Computed values

Crystal & Symmetry & System & Method & Remark & Result \\
\hline
monoclinic ordered Si$_{0.5}$Ge$_{0.125}$Sn$_{0.375}$ & No. 3 & -3% biaxial strain in the (001) plane, other dimensions held & DFT-PBE & - & DOS within ~0.2 eV of E$_{F}$ 0.042 states/eV per atom; E$_{strain}$ 21.66 meV atom⁻¹; average of the two in-plane principal stresses (tension taken as positive) -4.714 GPa \\
hexagonal Ca$_{2}$Ge & No. 194 & at 2 GPa & WC & - & DOS within ~0.2 eV of E$_{F}$ 0.085 states/eV per atom \\
MoReSe4 & - & sheet, +2.25% uniaxial strain along a shortest lattice vector & WC & - & DOS within ~0.2 eV of E$_{F}$ 0.564 states/eV per atom \\
tetragonal Au$_{2}$MnBa & No. 123 & +0.5% biaxial strain in the (110) plane & DFT-PBEsol & - & DOS within ~0.2 eV of E$_{F}$ 0.669 states/eV per atom; average Fermi velocity 4.787 10⁵ m/s; spin polarization P close to the Fermi level -42.28 %; max. atomic spin moment m$_{s}$ 3.877 μB; E$_{strain}$ 0.427 meV atom⁻¹; average of the two in-plane principal stresses (tension taken as positive) 0.716 GPa \\
orthorhombic BiSbSe$_{4}$ & No. 65 & - & DFT-PBEsol & - & DOS within ~0.2 eV of E$_{F}$ 0.750 states/eV per atom \\
tetragonal ordered EuS$_{0.5}$Te$_{0.5}$ & No. 123 & - & DFT-PBE & doubtful & DOS within ~0.2 eV of E$_{F}$ 0.672 states/eV per atom; spin polarization P close to the Fermi level 84.44 % \\
trigonal MoSi$_{4}$C$_{5}$ & No. 156 & +3% uniaxial strain along [0001], other dimensions held & GFN1-xTB (tight binding) & - & DOS within ~0.2 eV of E$_{F}$ 0.331 states/eV per atom; E$_{strain}$ 10.59 meV atom⁻¹; axial stress under uniaxial loading (tensile positive) 7.866 GPa \\
ZrSnSe$_{2}$Te$_{2}$ & - & sheet, +2.4% biaxial strain in its plane & MS2 & doubtful & DOS within ~0.2 eV of E$_{F}$ 0.186 states/eV per atom \\